| formula | case | functional | remark | stretched Ta-C bond length in the TS geometry (bond breaking) [Å] | magnitude of the TS imaginary frequency with the slab atoms held fixed [1/cm] | net atomic Bader charges summed over the adsorbate in the transition state [e] | change in forward activation energy on including zero-point energy [eV] |
|---|---|---|---|---|---|---|---|
| Ta(CH₃)₃Cl₂* → Ta(CH₃)₂Cl₂* + CH₃* on Si-terminated TaSi₂(10-12) with 6.5 CH₃ nm⁻² preadsorbed | 1.53 nm² cell | rev-vdW-DF2 | the surface itself rearranges; the layer rearranges into a higher form than its reference, and a lower one may exist | 3.52 | 2 | -1.45 | 0.09 |